Q: What does HSE06 on r²SCAN geometries give for an H atom (neighbours Ga at 1.66 Å (which has 3 O), Ga at 1.75 Å (3 O); nearest O at 2.68 and 2.69 Å; H at 2.26 Å) at an O vacancy holding two H (charge 0; as two H on metals; the missing O was bonded to 3 Ga; nearest metals Ga at 1.8 Å, Ga at 1.9 Å, Ga at 2.0 Å, Ga at 2.8 Å and Ga at 3.2 Å) in amorphous Ga2O3 (remark: such values missed their lab check, which had only other elements; a learned potential made the glass)?
A: The ²H quadrupole coupling C_Q (eQV_zz/h) is 0.081 MHz and the EFG asymmetry parameter η is 0.20.

Q: What does LAK on r²SCAN geometries give for an H atom (neighbours Ga at 1.55 Å (which has 3 O); nearest O at 2.71 and 2.83 Å) at an O vacancy holding one H (charge +1; as H on metal; the missing O was bonded to 3 Ga; nearest metals Ga at 1.9 Å, Ga at 2.4 Å, Ga at 2.8 Å, Zn at 2.9 Å and Zn at 3.4 Å) in amorphous Ga-Zn oxide (Ga:Zn = 1:1) (remark: such values missed their lab check, which had only other elements; a learned potential made the glass)?
A: The ²H quadrupole coupling C_Q (eQV_zz/h) is 0.081 MHz and the EFG asymmetry parameter η is 0.02.

Q: What does HSE06 on r²SCAN geometries give for an H atom (of a hydroxyl; nearest O at 0.989 and 1.89 Å; its O has Zn at 2.11 Å (which has 5 O), Zn at 2.13 Å (4 O), In at 2.32 Å (5 O)) at interstitial H (charge +1; as a hydroxyl; nearest metals Zn at 2.4 Å, Zn at 2.5 Å, Zn at 2.6 Å, In at 2.7 Å and Zn at 3.0 Å) in amorphous indium-zinc oxide (1:2 In:Zn) (remark: such values missed their lab check, which had only other elements; a learned potential made the glass)?
A: The ²H quadrupole coupling C_Q (eQV_zz/h) is 0.228 MHz and the EFG asymmetry parameter η is 0.07.

Task: estimate the HSE06 on r²SCAN geometries result for an H atom (neighbours Ga at 1.58 Å (which has 3 O), In at 2.20 Å (5 O); nearest O at 2.54 and 2.65 Å; H at 2.15 Å) at an O vacancy holding two H (charge 0; as two H on metals; the missing O was bonded to 2 In and 2 Ga; nearest metals Ga at 2.0 Å, Ga at 2.0 Å, In at 2.6 Å, In at 2.6 Å and Ga at 3.5 Å) in amorphous indium-gallium oxide (2:1 In:Ga) (remark: such values missed their lab check, which had only other elements; a learned potential made the glass).
Answer: ²H quadrupole coupling C_Q (eQV_zz/h) 0.081 MHz and EFG asymmetry parameter η 0.11

Q: What does LAK on r²SCAN geometries give for an H atom (neighbours In at 1.75 Å (which has 4 O); nearest O at 2.59 and 2.73 Å; H at 2.29 Å) at two interstitial H from a split H2 (charge 0; as one H on metal and a hydroxyl; the metals nearest to either H are In at 1.7 Å, Zn at 2.5 Å, Ga at 2.6 Å, In at 2.6 Å and Ga at 3.0 Å) in amorphous In-Ga-Zn oxide (In:Ga:Zn = 2:1:1) (remark: such values missed their lab check, which had only other elements; a learned potential made the glass; the structure isn't a minimum in HSE06)?
A: The ²H quadrupole coupling C_Q (eQV_zz/h) is 0.056 MHz and the EFG asymmetry parameter η is 0.10.

Task: estimate the LAK on r²SCAN geometries result for an H atom (neighbours Ga at 1.54 Å (which has 3 O), Zn at 2.20 Å (4 O); nearest O at 2.65 and 2.67 Å) at an O vacancy holding two H (charge 0; as two H on metals; the missing O was bonded to 2 Ga and 1 Zn; nearest metals Ga at 1.7 Å, Zn at 2.6 Å, Ga at 2.6 Å, Ga at 3.1 Å and Ga at 3.1 Å) in amorphous In-Ga-Zn oxide (In:Ga:Zn = 1:2:1) (remark: such values missed their lab check, which had only other elements; a learned potential made the glass; includes a lasting rearrangement of the glass).
Answer: ²H quadrupole coupling C_Q (eQV_zz/h) 0.090 MHz and EFG asymmetry parameter η 0.06

Q: What does HSE06 on r²SCAN geometries give for an H atom (neighbours Zn at 1.62 Å (which has 3 O), Zn at 1.80 Å (4 O); nearest O at 2.51 and 2.73 Å) at interstitial H (charge -1; as H on metal; nearest metals Zn at 1.6 Å, Zn at 1.8 Å, Zn at 3.0 Å, Zn at 3.0 Å and Zn at 3.2 Å) in amorphous gallium-zinc oxide (1:5 Ga:Zn) (remark: such values missed their lab check, which had only other elements; a learned potential made the glass; usually not the lowest form at this charge)?
A: The ²H quadrupole coupling C_Q (eQV_zz/h) is 0.063 MHz and the EFG asymmetry parameter η is 0.34.

Q: What does DFT-r2SCAN give for an H atom (neighbours Ga at 1.62 Å (which has 3 O), In at 2.16 Å (5 O); nearest O at 2.69 and 2.78 Å) at an O vacancy holding two H (charge +2; as one H on metal and a hydroxyl; the missing O was bonded to 1 In, 2 Ga and 1 Zn; nearest metals Ga at 1.8 Å, Ga at 2.3 Å, In at 2.4 Å, Zn at 2.8 Å and Ga at 3.4 Å) in In-Ga-Zn oxide (amorphous, 2:3:1 metal atomic ratio) (remark: such values missed their lab check, which had only other elements; a learned potential made the glass)?
A: The ²H quadrupole coupling C_Q (eQV_zz/h) is 0.062 MHz and the EFG asymmetry parameter η is 0.37.

Task: estimate the DFT-r2SCAN result for an H atom (neighbours Zn at 1.75 Å (which has 3 O), Zn at 1.78 Å (3 O), Zn at 2.18 Å (3 O); nearest O at 2.90 and 2.92 Å) at an O vacancy holding one H (charge +1; as H on metal; the missing O was bonded to 4 Zn; nearest metals Zn at 1.9 Å, Zn at 2.0 Å, Zn at 2.1 Å, Zn at 2.7 Å and Zn at 3.4 Å) in amorphous In-Zn oxide (In:Zn = 1:3) (remark: such values missed their lab check, which had only other elements; a learned potential made the glass; the sign means little, as η is near 1).
Answer: ²H quadrupole coupling C_Q (eQV_zz/h) 0.032 MHz and EFG asymmetry parameter η 0.91

Q: What does DFT-r2SCAN give for an H atom (of a hydroxyl; nearest O at 0.969 and 2.42 Å; its O has Ga at 1.90 Å (which has 4 O), Ga at 1.90 Å (4 O)) at interstitial H (charge +1; as a hydroxyl; nearest metals Ga at 2.5 Å, Ga at 2.5 Å, Ga at 2.8 Å, Zn at 3.1 Å and Zn at 3.3 Å) in amorphous gallium-zinc oxide (5:1 Ga:Zn) (remark: such values missed their lab check, which had only other elements; a learned potential made the glass)?
A: The ²H quadrupole coupling C_Q (eQV_zz/h) is 0.284 MHz and the EFG asymmetry parameter η is 0.09.

Task: estimate the HSE06 on r²SCAN geometries result for an H atom (of a hydroxyl; nearest O at 0.964 and 2.30 Å; its O has Ga at 1.97 Å (which has 5 O), Ga at 2.09 Å (5 O), Ga at 2.25 Å (5 O)) at interstitial H (charge -1; as a hydroxyl; nearest metals Ga at 2.6 Å, Ga at 2.6 Å, Ga at 2.8 Å, Ga at 2.8 Å and In at 3.0 Å) in amorphous indium-gallium oxide (1:5 In:Ga) (remark: such values missed their lab check, which had only other elements; a learned potential made the glass; the structure isn't a minimum in HSE06; metals trap two of the electrons, and in HSE06 such forms are almost never as stable as charge +1; includes a lasting rearrangement of the glass).
Answer: ²H quadrupole coupling C_Q (eQV_zz/h) 0.300 MHz and EFG asymmetry parameter η 0.03

Q: What does DFT-r2SCAN give for an H atom (neighbours In at 1.80 Å (which has 4 O), In at 1.87 Å (5 O); nearest O at 2.81 and 2.88 Å) at an O vacancy holding one H (charge +1; as H on metal; the missing O was bonded to 3 In; nearest metals In at 1.7 Å, In at 2.0 Å, In at 3.3 Å, Zn at 3.5 Å and In at 3.6 Å) in amorphous indium-zinc oxide (2:1 In:Zn) (remark: such values missed their lab check, which had only other elements; a learned potential made the glass; includes a lasting rearrangement of the glass)?
A: The ²H quadrupole coupling C_Q (eQV_zz/h) is 0.084 MHz and the EFG asymmetry parameter η is 0.11.

Task: estimate the LAK on r²SCAN geometries result for an H atom (of a hydroxyl; nearest O at 0.990 and 1.78 Å; its O has Ga at 1.92 Å (which has 4 O), Ga at 1.94 Å (5 O)) at interstitial H (charge +1; as a hydroxyl; nearest metals Ga at 2.4 Å, Ga at 2.4 Å, Ga at 2.6 Å, Ga at 2.9 Å and Ga at 2.9 Å) in amorphous gallium-zinc oxide (2:1 Ga:Zn) (remark: such values missed their lab check, which had only other elements; a learned potential made the glass; includes a lasting rearrangement of the glass).
Answer: ²H quadrupole coupling C_Q (eQV_zz/h) 0.215 MHz and EFG asymmetry parameter η 0.10

Task: estimate the LAK on r²SCAN geometries result for an H atom (neighbours In at 1.76 Å (which has 5 O), In at 1.94 Å (4 O), In at 2.14 Å (6 O); nearest O at 2.22 and 2.47 Å) at interstitial H (charge -1; as H on metal; nearest metals In at 1.8 Å, In at 1.9 Å, In at 2.1 Å, Zn at 3.1 Å and In at 3.4 Å) in amorphous indium-zinc oxide (5:1 In:Zn) (remark: such values missed their lab check, which had only other elements; a learned potential made the glass; the structure isn't a minimum in HSE06; usually not the lowest form at this charge).
Answer: ²H quadrupole coupling C_Q (eQV_zz/h) 0.070 MHz and EFG asymmetry parameter η 0.56

Task: estimate the LAK on r²SCAN geometries result for an H atom (neighbours In at 1.86 Å (which has 4 O), In at 1.97 Å (5 O); nearest O at 2.58 and 2.58 Å) at interstitial H (charge -1; as H on metal; nearest metals In at 1.9 Å, In at 2.0 Å, Ga at 3.2 Å, Ga at 3.2 Å and In at 3.5 Å) in amorphous indium-gallium oxide (1:2 In:Ga) (remark: such values missed their lab check, which had only other elements; a learned potential made the glass; usually not the lowest form at this charge; includes a lasting rearrangement of the glass).
Answer: ²H quadrupole coupling C_Q (eQV_zz/h) 0.042 MHz and EFG asymmetry parameter η 0.54

Task: estimate the HSE06 on r²SCAN geometries result for an H atom (neighbours In at 1.80 Å (which has 4 O); nearest O at 2.64 and 2.75 Å) at an O vacancy with one H 2.6 Å away (charge -1; as H on metal; the missing O was bonded to 2 In and 1 Ga; the metals nearest to the vacant site are Ga at 1.6 Å, In at 1.9 Å, In at 2.0 Å, Ga at 3.6 Å and In at 3.7 Å) in amorphous In-Ga oxide (In:Ga = 1:1) (remark: such values missed their lab check, which had only other elements; a learned potential made the glass; metals trap two of the electrons, and in HSE06 such forms are almost never as stable as charge +1).
Answer: ²H quadrupole coupling C_Q (eQV_zz/h) 0.048 MHz and EFG asymmetry parameter η 0.01

Task: estimate the LAK on r²SCAN geometries result for an H atom (neighbours In at 1.87 Å (which has 5 O), Zn at 1.93 Å (4 O); nearest O at 2.58 and 2.66 Å) at an O vacancy holding one H (charge -1; as H on metal; the missing O was bonded to 1 In, 1 Ga and 1 Zn; nearest metals Ga at 1.8 Å, Zn at 1.9 Å, Zn at 2.5 Å, In at 2.7 Å and Ga at 3.6 Å) in In-Ga-Zn oxide (amorphous, 2:1:2 metal atomic ratio) (remark: such values missed their lab check, which had only other elements; a learned potential made the glass; it may ionize in a larger cell; metals trap two of the electrons, and in HSE06 such forms are almost never as stable as charge +1).
Answer: ²H quadrupole coupling C_Q (eQV_zz/h) 0.035 MHz and EFG asymmetry parameter η 0.72

Q: What does DFT-r2SCAN give for an H atom (of a hydroxyl; nearest O at 0.966 and 3.04 Å; its O has Zn at 1.98 Å (which has 4 O), Zn at 2.10 Å (3 O), In at 2.54 Å (6 O)) at interstitial H (charge -1; as a hydroxyl; nearest metals Zn at 2.6 Å, Zn at 2.7 Å, In at 3.0 Å, Ga at 3.5 Å and In at 3.8 Å) in low-density non-crystalline InGaZnO4 (mass density 4.75 g/cm³) (remark: such values missed their lab check, which had only other elements; a learned potential made the glass; the structure isn't a minimum in HSE06; metals trap two of the electrons, and in HSE06 such forms are almost never as stable as charge +1; includes a lasting rearrangement of the glass)?
A: The ²H quadrupole coupling C_Q (eQV_zz/h) is 0.304 MHz and the EFG asymmetry parameter η is 0.02.

Q: What does HSE06 on r²SCAN geometries give for an H atom (neighbours Ga at 1.68 Å (which has 3 O), In at 1.93 Å (4 O); nearest O at 2.54 and 2.72 Å) at an O vacancy holding two H (charge +2; as one H on metal and a hydroxyl; the missing O was bonded to 2 In and 1 Ga; nearest metals Ga at 1.8 Å, In at 2.0 Å, In at 2.3 Å, In at 3.2 Å and In at 3.5 Å) in In-Ga-Zn oxide (amorphous, 10:1:1 metal atomic ratio) (remark: such values missed their lab check, which had only other elements; a learned potential made the glass)?
A: The ²H quadrupole coupling C_Q (eQV_zz/h) is 0.077 MHz and the EFG asymmetry parameter η is 0.24.